- BaSrZr2O6 (space group R3m): r²SCAN (remark: doubtful) hole eff. mass (directional harmonic avg.) 1.285 m_0
- MoCs<sub>2</sub>Br<sub>5</sub>I (space group #107): PBEsol mean atomic volume 34.5 Å³ per atom